DFT results

MoO(C6H6)(ads) → Mo(C6H6)(ads) + O(ads) on the Mo(111) surface by RPBE//rev-vdW-DF2 → activation barrier from the adsorbed reactant 0.62 eV
an interstitial O2 molecule in amorphous In-Ga-Zn oxide (In:Ga:Zn = 5:1:6), at a site beside a void where it rests at charge 0 as a triplet O2 molecule, with O bonded to Zn at 2.27 Å, and O bonded to no metal, Fermi level at the conduction band minimum, against O2 gas by HSE06 (relaxed in HSE06) (remark: a learned potential made the glass; not checked against measurements, and a related check on crystals missed; without dispersion; one site in one model) → formation energy (charge 0) 1.11 eV, formation energy (charge -1) 0.42 eV, formation energy (charge -2) 0.02 eV
gas-phase dissociative ionization e⁻ + CH2SiMe3 → SiMe3 + CH2⁺ + 2 e⁻, parent molecule: trimethylsilylmethyl radical by r2SCAN-D4//ωB97X-D3(BJ) (remark: not checked against measurements) → thermochemical threshold energy at 0 K 14.74 eV
diamond(100)-(2×1), with one H on each dimer atom, band of the C-H stretch of CH bonded to three C (mixed with the motion of the slab's own bonds; 16 modes per cell), A_cell = 1.0 nm² by rev-vdW-DF2 → mean length of the stretching bonds 1.106 Å
amorphous GaZnO_x (Ga/Zn = 1/5), O atom (neighbours Ga at 1.82 Å (which has 3 O), Zn at 1.93 Å (4 O), Zn at 2.09 Å (4 O); 2.88 Å from the defect) at an O vacancy (charge +1; the missing O was bonded to 1 Ga and 3 Zn; nearest metals Ga at 1.7 Å, Zn at 1.9 Å, Zn at 2.2 Å, Zn at 2.7 Å and Zn at 3.3 Å) by LAK on r2SCAN geometries (remark: not checked against measurements; a learned potential made the glass; the structure isn't a minimum in HSE06; this form is never the stable one in HSE06) → isotropic ¹⁷O hyperfine coupling -30.3 MHz, principal ¹⁷O hyperfine value (smallest in size) -15.7 MHz, principal ¹⁷O hyperfine value (middle in size) -16.1 MHz, principal ¹⁷O hyperfine value (largest in size) -59.2 MHz
dissociation of cyclo[CCHCHCHCHCH]* into cyclo[CCCHCHCHCH]* and H* on Si-terminated C54-TiSi2(111) by harmonic transition-state theory on r2SCAN+rVV10//rev-vdW-DF2 (remark: the same calculation in rev-vdW-DF2 missed its lab check on barriers) → log10 of the forward rate constant in s⁻¹ (200 °C) 0.3, log10 of the forward rate constant in s⁻¹ (300 °C) 2.5, log10 of the forward rate constant in s⁻¹ (400 °C) 4.0, log10 of the backward rate constant in s⁻¹ (300 °C, per site at unit coverages) 1.0
bare W(110), reaction HfCp2Cl2 → C10H9Cl2Hf* + H* (by C-H scission; HfCp2Cl2 = dichlorobis(cyclopentadienyl)hafnium) at a full inhibitor layer of bis(dimethylamino)dimethylsilane (bound by SiMe2(NMe2)2 → SiC4H12N* + C2H6N*; 1.3 per nm²), 1.48 nm² cell by r2SCAN+rVV10 (remark: the inhibitors move aside, over an unknown barrier) → reacting C-H distance at the transition state 1.43 Å, reacting H-W distance at the transition state 2.29 Å, reacting C-W distance at the transition state 2.34 Å
W on Ga's site with added H near the interface of amorphous SiO2 on amorphous InGaZnO4 (model 2), 4.0 Å into the amorphous InGaZnO4 from interface 1 by HISS (remark: one site in one model; includes a wider rearrangement of the stack; an unsure charge correction; not checked against measurements) → binding energy (positive if bound) relative to a free H atom (Fermi level at the VBM of amorphous InGaZnO4) 5.24 eV, binding energy (positive if bound) relative to a free H atom (Fermi level at mid-gap of amorphous InGaZnO4) 3.46 eV, binding energy (positive if bound) relative to a free H atom (Fermi level at the CBM of amorphous InGaZnO4) 1.69 eV
dissociative electron ionisation of an isolated PbH2 molecule giving neutral PbH, H⁺ and 2 outgoing electrons by CCSD(T)//ωB97X-D3(BJ) (remark: not checked against measurements) → thermochemical threshold energy at 0 K 15.76 eV
BH2Cl* on Rh(111) by rev-vdW-DF2 (remark: this method missed its lab check; some starts fell apart, so it may be short-lived) → adsorption energy (negative if bound) -2.28 eV, formation energy (against BH3(g), HCl(g) and H2(g)) -3.23 eV
reaction 2 MoOCl4(g) + 7/2 SiH4(g) → MoSi2(s) + MoO2Cl2(g) + 3/2 SiCl4(g) + 7 H2(g) by rev-vdW-DF2 (remark: this method missed its lab check, putting depositions too far uphill) → electronic reaction energy -5.46 eV, reaction free energy with each gas at 1 bar (200 °C) -7.55 eV, reaction free energy with each gas at 1 bar (300 °C) -7.93 eV, reaction free energy with each gas at 1 bar (400 °C) -8.34 eV
amorphous HfO2 film surface with an areal OH density of 6.7/nm², reaction [C4H4N]* + HfCl4 → Cl* + [C4H4N]HfCl3 at a full inhibitor layer of pyrrole (bound by pyrrole + OH* → C4H4N* + H2O; 3.3 per nm²), less one molecule per cell,, slab cell with a surface area of 1.19 nm² by rev-vdW-DF2//r2SCAN+rVV10 (remark: not checked against measurements; from a constrained structure, not a true saddle; one patch of a glass that a learned potential made; the products lie above the transition state) → transition-state energy (relative to the separated reactants) -0.68 eV
c-Si, nickel substitutional, charge +1, spin 1/2, about C3v symmetry, nucleus: Si with 1 Ni at 2.28 Å and 3 Si at 2.36 Å, 2.28 Å from the atom with the most spin by r2SCAN on HSE06 geometries (remark: sensitive to the k-mesh) → net spin on the atom (in its Voronoi cell) 0.200 electrons
reaction Co(iPr-amd)2(g) + Al(C2H5)3(g) → CoAl(s) + 2 CH3CN(g) + 8 C2H4(g) + 2 HCN(g) + 9/2 H2(g), iPr-amd: N,N'-diisopropylacetamidinate by RPBE//rev-vdW-DF2 (remark: this method missed its lab check, putting depositions too far uphill) → electronic reaction energy 8.27 eV, reaction free energy with each gas at 1 bar (200 °C) -3.82 eV, reaction free energy with each gas at 1 bar (300 °C) -5.95 eV, reaction free energy with each gas at 1 bar (400 °C) -8.08 eV
T-phase (P4mm) BaTiO3 (001) layer between two grounded Rh (001) contacts, 17 cation planes thick, ending in BaO, fcc Rh strained to fit the film, abrupt single-domain model by HSE06 band edges on the r2SCAN+rVV10 line-up (remark: this method missed its lab check) → electron barrier (interface that the polarization points away from) 0.75 eV, electron barrier (interface that the polarization points toward) 1.13 eV, hole barrier (interface that the polarization points away from) 2.59 eV, hole barrier (interface that the polarization points toward) 2.21 eV
CH2C(CH)O(ads) → CHC(CH)O(ads) + H(ads) on the Ru(10-15) surface by optB88-vdW//rev-vdW-DF2 (remark: not checked against measurements) → reaction energy (each species adsorbed separately) -0.01 eV
a free-standing (100) film of 8 cation layers cut from tetragonal (P42/nmc) ZrO2, indexed on a 3.6 × 3.6 × 5.2 Å cell, with 1 × (O replaced by 2 F) on each face per 37 Å² cell by LDA on r2SCAN+rVV10 geometries (remark: not checked against measurements; it may have no barrier to the lower form; only metastable) → surface energy (mean of both faces, relative to the crystal and free HF and H2O at 0 K) 0.44 J/m², energy relative to the bulk monoclinic (P21/c) phase and free HF and H2O at 0 K 183.4 meV per cation, magnitude of the difference between its faces' vacuum levels 0.00 eV
In-Ga-Zn oxide (amorphous, 1:4:1 metal atomic ratio), Ga atom (bonded to 4 O at 1.83 to 1.89 Å) (the 2nd highest in coupling of 3 such), non-defective cell, melt-quench realization 2 by LAK on r2SCAN geometries (remark: such values missed their lab check; a learned potential made the glass) → quadrupole coupling C_Q of ⁷¹Ga 13.4 MHz
oxygen-deficient Ca-doped rutile TiO2 (1 Ti-site Ca and 1 O vacancy in 16 f.u.), lowest arrangement found, stress-free, space group Fmm2, the ideal rutile cell's axes a ≤ b by PBEsol on r2SCAN+rVV10 geometries (remark: this method missed its lab check; the rutile cell can't hold a distortion that may lower it) → optical permittivity along a 6.50, optical permittivity along b 6.50, optical permittivity along c 7.65
dissociative ionization channel Fe(allyl)(g) + e⁻ → Fe(g) + allyl⁺(g) + 2 e⁻ by ωB97M-V//ωB97X-D3(BJ) (remark: not checked against measurements; a ground state's spin is unsure) → thermochemical threshold energy at 0 K 9.10 eV
amorphous In-Zn oxide (In:Zn = 5:1), O atom (bonded to 3 In; 3.16 Å from the defect) at an O vacancy (charge 0; the missing O was bonded to 3 In; nearest metals In at 1.9 Å, In at 2.5 Å, In at 2.5 Å, In at 3.1 Å and In at 3.3 Å) by DFT (r2SCAN) (remark: not checked against measurements; a learned potential made the glass; it may ionize in a larger cell; with the core hole its sign may differ) → initial-state O 1s binding-energy shift (relative to its element's mean in the defect-free film) -0.34 eV, initial-state O 1s binding-energy shift (relative to the same atom without the defect) 0.09 eV
a-Si3N4 with 4.3 NH2/nm² and 4.3 NH/nm², reaction Ru(tmm)(CO)3 → Ru(tmm)(CO)2* + CO (Ru(tmm)(CO)3 = tricarbonyl(trimethylenemethane)ruthenium) at a full inhibitor layer of CF3COOH (bound by CF3COOH + NH2* → C2O2F3* + NH3; 3.4 per nm²), slab cell with a surface area of 1.16 nm² by ωB97M-V//r2SCAN+rVV10 (remark: not checked against measurements; its edge-sharing tetrahedra may be unusually reactive; one patch of a glass that a learned potential made; the slab has a lower form) → transition-state energy (relative to the separated reactants) 1.37 eV, activation barrier (from the adsorbed state) 1.97 eV, shift of the transition-state energy by the inhibitor (inhibited less uninhibited surface, each at its best site) 0.52 eV, reaction energy (from the separated reactants to the adsorbed products) 1.01 eV, reaction energy (from the separated reactants to the separated products) 1.15 eV
MoF6 adsorbed on hydroxylated anatase TiO2(001) with 4.7 × 10¹⁴ terminal OH per cm², non-dissociative adsorption, θ = 0.78 nm⁻² by RPA+rSE@PBEsol//r2SCAN+rVV10 (remark: not checked against measurements; the real surface's reconstruction is left out; at best metastable, as a reacted form is lower in r2SCAN+rVV10) → adsorption energy (negative if bound) -1.44 eV
amorphous Al2O3 film surface with an areal OH density of 7.2/nm², inhibitor layer of hexanethiol (bound by HexSH + OH* → C6H13S* + H2O), slab cell with a surface area of 1.11 nm² by ωB97M-V//r2SCAN+rVV10 (remark: r2SCAN+rVV10 missed its lab check on layers' densities and losses; one patch of a glass that a learned potential made; the slab has a lower form) → saturation coverage (until sites run out or further molecules gain over 0.5 eV less than the first) 4.5 molecules per nm²